First-principles data

CuMnSI (space group P4/nmm) | GGA-PBE | atomic volume 27.4 Å³/atom
thallium bismuth selenide TlBiSe2 (space group R-3m) | r2SCAN+rVV10 | atomic volume 29.5 Å³/atom
lithium magnesium chromium oxide Li2MgCr2O8 (space group P-3) | r²SCAN | magnetization M 0.00 Bohr magnetons per atom
Cs3TaTe3Cl2 (space group P63/mcm) | a learned potential, on a structure that the potential relaxed and DFT didn't | volume after relaxation with a machine-learning interatomic potential instead of DFT 34.37 Å³/atom | energy of formation ΔEf from a machine-learned interatomic potential at the geometry optimized with that potential rather than DFT -1.283 eV atom⁻¹ | energy relative to competing phases from a machine-learning potential, on a geometry optimized with the potential but not with DFT 140 meV/atom